DFT results

Q: What does PBE give for N substituting for O in scheelite-type NaReO4 (6.25% N)?
A: The net spin moment of the cell is 1 μB and the largest spin moment on one atom is 0.467 μB.

Q: What does PBEsol give for orthorhombic Ti2SnO6 [C222]?
A: The density is 2.740 g/cm³, the mean distance to the nearest neighbour is 1.818 Å, the lattice constant a is 5.742 Å, the lattice constant b is 10.24 Å, the lattice constant c is 6.396 Å and the mean distance from Ti to its 4 nearest neighbours is 1.805 Å.

Q: What does PBE give for the (010) monoclinic Sn2GeSeTe2 surface [P21/m] (6.5 Å film)?
A: The mean distance to the nearest neighbour is 2.747 Å, the distance between the film's outermost nuclei is 4.479 Å and the shortest distance between two atoms is 2.349 Å.

Q: What does PBE give for the (100) tetragonal W2Ga5 surface [P4/mbm] (4.5 Å film) (remark: doubtful: it includes the strain energy of another functional's geometry)?
A: The surface energy is 1.28 J/m².

Task: estimate the PBE result for the (11-20) trigonal Al2PAs surface [P3m1] (15.7 Å film).
Answer: calculated smallest direct gap 1.701 eV

Q: What does MACE-MPA-0 (machine-learned potential) give for neutral Sn on the Si site in rhombohedral Sn2GeSi [R3m] (28-atom cell, from the pure elements)?
A: The defect formation energy is 0.01 eV.

Q: What does PBEsol give for the (11-20) trigonal IrPd2NiSi2 surface [P3m1] (7.9 Å film)?
A: The calculated band gap is 0.00 eV.

Task: estimate the PBE result for Al3GaO6 [Cm].
Answer: density 4.086 g/cm³, mean distance to the nearest neighbour 1.812 Å, lattice constant a 12.10 Å, lattice constant b 2.982 Å, lattice constant c 5.720 Å and β of the conventional cell 103.7 °

Q: What does PBEsol give for a (110) surface slab of MgRh (about 11 Å thick, with Au for the outermost Rh)?
A: The mean distance to the nearest neighbour is 2.654 Å, the height between the outermost atoms is 9.055 Å and the distance from a replaced site to the nearest atom of the rest of the film is 2.679 Å.

Q: What does LDA give for orthorhombic Ti2N2O [Cmc21] (remark: doubtful: it includes the strain energy of another functional's geometry)?
A: The energy of formation is -2.06 eV per atom.

Q: What does optB88-vdW give for the (100) orthorhombic IrNiSi2 surface [Pmn21] (12.2 Å film) (remark: doubtful: it includes the strain energy of another functional's geometry)?
A: The surface energy is 2.13 J/m².

Task: estimate the PBE result for a neutral Mo vacancy (site 1 of 2) in MoN [P63/mmc] (32-atom cell, Mo-rich).
Answer: defect formation energy 1.02 eV

Task: estimate the PET-OMAD-S (machine-learned potential) result for the (11-20) surface of CuPt-ordered Ga2PAs [R3m] (5.9 Å film).
Answer: surface energy 0.76 J/m²

Task: estimate the PBEsol result for Sb substituting for Se in a sheet of In2SeS (11.1% Sb).
Answer: net spin moment of the cell 1 μB and largest spin moment on one atom 0.193 μB

Q: What does PBE give for NiAs2O6 [P-31m] (remark: doubtful)?
A: The calculated widest gap near the Fermi level is 1.139 eV and the calculated gap between filled and empty levels is 1.139 eV.

Task: estimate the PBEsol result for InGa6As2Sb5 [R3m] (remark: doubtful).
Answer: calculated gap between filled and empty levels 0.000 eV